Calculated properties

| Formula | Symmetry | System | Theory | Remark | Density of states within about 0.2 eV of the Fermi level [states/eV per atom] |
|---|---|---|---|---|---|
| TiNbGa2As2 | P4mm | - | rev-vdW-DF2 | - | 0.495 |
| ordered BaZn0.5Mg0.5 | Imm2 | cell parameters taken from Ba2ZnAl | HSE12s+SOC | doubtful | 0.845 |